At the rev-vdW-DF2 level, NbWMo2Se8 (space group #187) (uniaxial [1-100] strain of +1.5%, laterally clamped) shows a density of states within about 0.4 eV of the Fermi level of 0.242 states/eV per atom. According to DFT-PBE, V4AlC3 (space group P63/mmc) (on the lattice of Nb4AlC3) has a density of states within about 0.4 eV of the Fermi level of 0.772 states/eV per atom. According to rev-vdW-DF2, CuO (space group P4/nmm) has a density of states within about 0.4 eV of the Fermi level of 0.483 states/eV per atom and a highest zone-centre vibration of the computed cell of 581.9 cm⁻¹. At the PBE+D3(BJ) level, TiSnS4 (space group Cm) (-3% biaxial strain in the (100) plane) shows a density of states within about 0.4 eV of the Fermi level of 0.181 states/eV per atom, an energy relative to the unstrained cell of 17.43 meV/atom and a mean in-plane stress, positive in tension of -4.592 GPa. At the DFT-r2SCAN level, WGeSi (space group #8) (-0.8% strain applied along the [001] axis) shows a density of states within about 0.4 eV of the Fermi level of 0.149 states/eV per atom. At the DFT-r2SCAN level, CrNbS4 (space group #65) (ferromagnetic configuration) shows a density of states within about 0.4 eV of the Fermi level of 0.355 states/eV per atom, a spin polarisation near the Fermi level of 51.32 % and a largest spin moment on one atom of 2.653 μB. According to r2SCAN+D3(BJ), Al2NP (space group #156) has a density of states within about 0.4 eV of the Fermi level of 0.119 states/eV per atom. At the vdW-DF-cx level, SnSi5C4Ge2 (space group P3m1) (-0.5% uniaxial strain along [1-100]) shows a density of states within about 0.4 eV of the Fermi level of 0.163 states/eV per atom.